With HSE06 on r2SCAN geometries, we obtain for a Ga atom (bonded to 4 O; 3.58 Å from the defect) at an O vacancy holding one H (charge -1; as H on metal; the missing O was bonded to 3 Ga; nearest metals Ga at 1.7 Å, Ga at 1.7 Å, Ga at 2.0 Å, Ga at 3.3 Å and Ga at 3.3 Å) in amorphous Ga2O3 (remark: such values missed their lab check; a learned potential made the glass; metals trap two of the electrons; the sign means little, as η is near 1) a quadrupole coupling C_Q of ⁷¹Ga of 10.7 MHz.